Calculated properties

With HSE06 hybrid DFT, we obtain for a defect pair of a phosphorus dopant on a silicon site and a silicon-site vacancy (P_Si–V_Si) in alpha-quartz silica (total spin moment of 0 μB in the -1 charge state and 1 μB in the -2 charge state) (remark: a lower electronic state was found; one charge is never the lowest (negative U); other motions may carry the capture; one vibration describes it poorly; from an extrapolated curve; such barriers missed their lab check, and real ones can be far lower) a Marcus barrier height for hole trapping at the defect with charge -2 of 0.13 eV.
Calculations on a defect pair of interstitial hydrogen and interstitial oxygen (H_i–O_i) in monoclinic hafnium oxide (net magnetization 1 μB (q = -2), 0 μB (q = -3), metastable geometry for q = -3) with r2SCAN meta-GGA (remark: one charge is never the lowest (negative U); the pair isn't bound at some charges; the carrier changes its orbital on the way; one vibration describes it poorly; from an extrapolated curve; such barriers missed their lab check, and real ones can be far lower) yield a non-radiative electron-capture barrier by Marcus theory, starting from charge state -2 of 0.13 eV.
Calculations on a defect pair of a phosphorus dopant on a carbon site and a carbon-site vacancy (P_C–V_C) in 4H-silicon carbide (hexagonal and quasi-cubic C sites, net spin 1 μB at charge +2 and 0 μB at charge +1, metastable configuration at charge +2) with HISS (remark: such barriers missed their lab check, and real ones can be far lower) yield a non-radiative electron-capture barrier by Marcus theory, starting from charge state +2 of 1.07 eV, a hole capture barrier Eb (classical, CCD, initial charge state q = +1) of 0.15 eV and a Marcus barrier height for hole trapping at the defect with charge +1 of 0.13 eV.
Calculations on a zinc dopant on an aluminum site (Zn_Al) in α-alumina (total spin moment of 1 μB in the 0 charge state and 0 μB in the -1 charge state) with HSE06 hybrid DFT (remark: the carrier changes its orbital on the way; such barriers missed their lab check, and real ones can be far lower) yield a Marcus barrier height for hole trapping at the defect with charge -1 of 0.01 eV.
Calculations on a barium dopant on a zirconium site (Ba_Zr) in baddeleyite (zirconia) (total spin moment of 1 μB in the +1 charge state and 0 μB in the 0 charge state) with HSE06 hybrid DFT (remark: the same atoms are lower as another defect; from an extrapolated curve; such barriers missed their lab check, and real ones can be far lower) yield a non-radiative electron-capture barrier by Marcus theory, starting from charge state +1 of 2.11 eV.
With HSE06 hybrid DFT, we obtain for a defect pair of a substitutional platinum impurity and a substitutional antimony impurity (Pt_Si–Sb_Si) in silicon-I (total spin moment of 0 μB in the +1 charge state and 1 μB in the 0 charge state) (remark: such barriers missed their lab check, and real ones can be far lower) a non-radiative electron-capture barrier by Marcus theory, starting from charge state +1 of 0.34 eV and a Marcus barrier height for hole trapping at the defect with charge 0 of 0.33 eV.
With r2SCAN meta-GGA, we obtain for a defect pair of a nitrogen-site vacancy and interstitial hydrogen (V_N–H_i) in β-silicon nitride (P63/m) (nitrogen site having 3 silicon neighbours, mean distance 1.73 Å, excess of spin-up over spin-down worth 0 μB at charge 0 and 1 μB at charge -1, charge -1 relaxed to a metastable form) (remark: one charge is never the lowest (negative U); such barriers missed their lab check, and real ones can be far lower) a non-radiative electron-capture barrier by Marcus theory, starting from charge state 0 of 0.00 eV.
Calculations on a defect pair of a phosphorus dopant on a nitrogen site and interstitial fluorine (P_N–F_i) in wurtzite gallium nitride (P63mc) (total spin moment of 0 μB in the +1 charge state and 1 μB in the 0 charge state) with HSE06 hybrid DFT (remark: one charge is never the lowest (negative U); one vibration describes it poorly; from an extrapolated curve; such barriers missed their lab check, and real ones can be far lower) yield a non-radiative electron-capture barrier by Marcus theory, starting from charge state +1 of 0.03 eV and a Marcus barrier height for hole trapping at the defect with charge 0 of 0.00 eV.
Calculations on a phosphorus dopant on an oxygen site (P_O) in β-gallium oxide (oxygen site having 3 gallium neighbours, mean distance 1.91 Å, excess of spin-up over spin-down worth 0 μB at charge +1 and 1 μB at charge 0, charge +1 relaxed to a metastable form) with r2SCAN meta-GGA (remark: a lower electronic state was found; one charge is never the lowest (negative U); one vibration describes it poorly; the host also self-traps holes; from an extrapolated curve; such barriers missed their lab check, and real ones can be far lower) yield a Marcus barrier height for hole trapping at the defect with charge 0 of 0.00 eV.